1. gaseous WEtF5⁻, doublet, anion of: ethylpentafluorotungsten: ωB97X-D3(BJ) least positive Hirshfeld spin population of any fluorine atom 0.00, highest Hirshfeld-partitioned spin population at a single F center 0.06
2. gaseous SOF3, name: trifluorooxosulfur: ωB97X-D3(BJ) least positive Hirshfeld spin population of any fluorine atom 0.03, highest Hirshfeld-partitioned spin population at a single F center 0.22
3. gaseous RuHF3⁺, doublet, cation of: trifluorohydridoruthenium: ωB97X-D3(BJ) least positive Hirshfeld spin population of any fluorine atom -0.02, highest Hirshfeld-partitioned spin population at a single F center 0.12
4. gaseous MoH2F3, name: trifluorodihydridomolybdenum: ωB97X-D3(BJ) least positive Hirshfeld spin population of any fluorine atom 0.02, highest Hirshfeld-partitioned spin population at a single F center 0.08
5. gaseous Si(iPr)F3⁻, doublet, anion of: trifluoro(isopropyl)silane: ωB97X-D3(BJ) (remark: the ion is at best metastable) least positive Hirshfeld spin population of any fluorine atom 0.03, highest Hirshfeld-partitioned spin population at a single F center 0.10